Simulation summary

formula & space group & system & functional & remark & result \\
\hline
orthorhombic Al$_{2}$VO$_{5}$ (aluminum vanadium oxide) & Cmcm & (001) facet, 14.3 Å thin film & r2SCAN-L & doubtful: it includes the strain energy of another functional's geometry & surface formation energy 1.10 J/m2 \\
tetragonal CaAu$_{2}$GaGe (calcium gold gallium germanide) & P4/nmm & (100) facet, 4.3 Å thin film & r2SCAN & doubtful & density of electronic states g(E) within roughly 0.2 eV on either side of the Fermi level 0.379 states/eV per atom \\